Simulation summary

DFT-r2SCAN predicts that an O atom (bonded to 1 Ga and 2 Zn; 3.16 Å from the defect) at an O vacancy (charge 0; the missing O was bonded to 1 Ga and 3 Zn; nearest metals Ga at 1.5 Å, Zn at 1.5 Å, Zn at 2.6 Å, Zn at 2.7 Å and Ga at 3.6 Å) in amorphous form of InGaZnO$_{4}$ (remark: not checked against measurements; a learned potential made the glass; with the core hole its sign may differ) has an O 1s XPS binding energy shift (initial-state approximation) referenced to the mean of all O sites in the defect-free film of -0.06 eV and a change in the atom's initial-state O 1s binding energy on introducing the defect of -0.20 eV.